crystal & space group & case & method & remark & result \\
\hline
MnSnH3 & Cmcm & sheet, 1 layer & PBE+D3(BJ) & - & density of states within about 0.2 eV of the Fermi level 0.263 states/eV per atom \\
MnSe & - & thin film exposing the (001) face, approximately 10 Å thick, with Fe on the outermost Mn sites & LDA & doubtful & density of states within about 0.2 eV of the Fermi level 1.367 states/eV per atom; spin polarisation near the Fermi level -58.29 %; largest spin moment on one atom 3.333 μB \\
Hf2CN & R-3m & (11-20) surface, 9.7 Å film & r2SCAN & - & density of states within about 0.2 eV of the Fermi level 0.350 states/eV per atom \\
Al$_{2}$B$_{2}$N$_{3}$P & Cm & - & r2SCAN & - & density of states within about 0.2 eV of the Fermi level 0.198 states/eV per atom \\
Rh$_{2}$FeCr & Pmmm & (110) facet, d$_{slab}$ = 4.2 Å & PBEsol & doubtful & density of states within about 0.2 eV of the Fermi level 1.059 states/eV per atom; spin polarisation near the Fermi level -33.18 %; largest spin moment on one atom 2.763 μB \\
CuPt & C2/m & (100) facet, d$_{slab}$ = 6.6 Å & PBEsol & - & density of states within about 0.2 eV of the Fermi level 0.914 states/eV per atom \\
Al$_{4}$Ba & I4/mmm & (100) facet, d$_{slab}$ = 9.1 Å & PBE & doubtful & density of states within about 0.2 eV of the Fermi level 0.509 states/eV per atom \\
SnCuO$_{2}$ & P4mm & - & PBE+D3 & doubtful: the k-mesh, or the interpolation on it, may be too coarse & density of states within about 0.2 eV of the Fermi level 0.389 states/eV per atom; mean Fermi velocity 3.602 10⁵ m/s \\
Ru2Pt & C2/m & - & PBEsol & - & density of states within about 0.2 eV of the Fermi level 0.937 states/eV per atom \\
Cu$_{2}$SrSb$_{2}$ & P4/nmm & (100) facet, d$_{slab}$ = 9.0 Å & r2SCAN+D4 & doubtful & density of states within about 0.2 eV of the Fermi level 0.392 states/eV per atom \\
ordered PtGe$_{0.5}$Si$_{0.5}$ & Pmn2$_{1}$ & - & PBE & - & density of states within about 0.2 eV of the Fermi level 0.249 states/eV per atom \\
SnZrSe$_{4}$ & P2/m & freestanding sheet, 2-layer stack & PBEsol & - & density of states within about 0.2 eV of the Fermi level 0.237 states/eV per atom \\
Rh & - & - & rSCAN & - & density of states within about 0.2 eV of the Fermi level 1.280 states/eV per atom; mean Fermi velocity 6.254 10⁵ m/s \\
rutile-type RuO$_{2}$ & - & (100) facet, d$_{slab}$ = 4.5 Å & PBEsol & - & density of states within about 0.2 eV of the Fermi level 0.934 states/eV per atom \\
ordered Nb$_{0.5}$Ta$_{0.5}$Mo & Fm-3m & (110) facet, d$_{slab}$ = 4.5 Å & PBEsol & - & density of states within about 0.2 eV of the Fermi level 1.403 states/eV per atom \\
trigonal BaSi2 & P-3m1 & (11-20) surface, 6.1 Å film & RPBE+D3 & - & density of states within about 0.2 eV of the Fermi level 0.508 states/eV per atom \\
Ga$_{13}$C$_{2}$ & R-3m & (11-20) facet, d$_{slab}$ = 7.6 Å & PBEsol & - & density of states within about 0.2 eV of the Fermi level 0.275 states/eV per atom \\
AlAu$_{4}$ & R-3m & (10-11) facet, d$_{slab}$ = 7.7 Å & PBEsol & doubtful & density of states within about 0.2 eV of the Fermi level 0.302 states/eV per atom \\
FeB-type MnB & Pnma & (001) surface, 6.2 Å film & LDA & - & density of states within about 0.2 eV of the Fermi level 0.795 states/eV per atom; spin polarisation near the Fermi level 19.76 %; largest spin moment on one atom 2.896 μB \\
PtRu & P-6m2 & (11-20) facet, d$_{slab}$ = 9.6 Å & PBEsol & doubtful & density of states within about 0.2 eV of the Fermi level 1.518 states/eV per atom \\
ordered PtS$_{0.5}$Te$_{0.5}$ & R3m & freestanding sheet, 2-layer stack & PBE+D3(BJ) & - & density of states within about 0.2 eV of the Fermi level 0.523 states/eV per atom \\
Pd & - & (110) facet, d$_{slab}$ = 21.9 Å & vdW-DF-C09 & - & density of states within about 0.2 eV of the Fermi level 2.140 states/eV per atom \\
Ti2CN & R-3m & (11-20) surface, 6.1 Å film & PBE & - & density of states within about 0.2 eV of the Fermi level 0.559 states/eV per atom \\
Al$_{4}$CuIr & I422 & (100) facet, d$_{slab}$ = 12.2 Å & PBE & - & density of states within about 0.2 eV of the Fermi level 0.407 states/eV per atom \\
Bi$_{2}$Pt & I4/mmm & (100) facet, d$_{slab}$ = 6.8 Å & PBE & - & density of states within about 0.2 eV of the Fermi level 0.602 states/eV per atom \\
PdPtSi & I-4m2 & (100) facet, d$_{slab}$ = 6.1 Å & PBEsol & doubtful & density of states within about 0.2 eV of the Fermi level 0.229 states/eV per atom \\
TiMo2 & Fmmm & (010) surface, 11.4 Å film & r2SCAN & - & density of states within about 0.2 eV of the Fermi level 1.016 states/eV per atom \\
AlCoPt & I4mm & (100) facet, d$_{slab}$ = 6.9 Å & LDA & - & density of states within about 0.2 eV of the Fermi level 0.915 states/eV per atom; spin polarisation near the Fermi level -33.54 %; largest spin moment on one atom 1.762 μB \\
MgAl4 & P-1 & - & PBE+D2 & - & density of states within about 0.2 eV of the Fermi level 0.379 states/eV per atom \\
CrCoS$_{2}$Br$_{2}$ & Pmm2 & freestanding sheet, 2-layer stack & rVV10 & doubtful & density of states within about 0.2 eV of the Fermi level 0.201 states/eV per atom; spin polarisation near the Fermi level 48.53 % \\
heazlewoodite (Ni$_{3}$S$_{2}$) & - & - & r2SCAN & - & density of states within about 0.2 eV of the Fermi level 0.419 states/eV per atom \\
NbBiCl & P3m1 & - & SCAN & - & density of states within about 0.2 eV of the Fermi level 0.514 states/eV per atom; mean Fermi velocity 4.683 10⁵ m/s \\